Computed values

| Formula | Space group | System | Functional | E_vac − E_CBM [eV] |
|---|---|---|---|---|
| GeHfO8Sn2 | Immm, No. 71 | (010)-oriented surface, slab thickness = 10.0 Å | HSE06 hybrid DFT | 5.4 |
| CdHg2Te3 | Cc, No. 9 | (010)-oriented surface, slab thickness = 6.9 Å | PBEsol+D3 | 3.8 |